* third transition state in the aqueous cleavage of the Si-As bond of SiF3-AsH2 (a cluster model of arsenic-doped silicon) by F⁻, 3 further explicit waters, etchant at 1 mol/L, associative path; at this point: Si-As breaks and 2 H transfers: ωB97M-V/SMD//B3LYP-D4 Wiberg bond index (WBI) for the Si-As bond to the departing group 0.09, intrinsic atomic orbital (IAO) charge on the Si center 2.04 e, leaving-arsenic IAO charge -0.72 e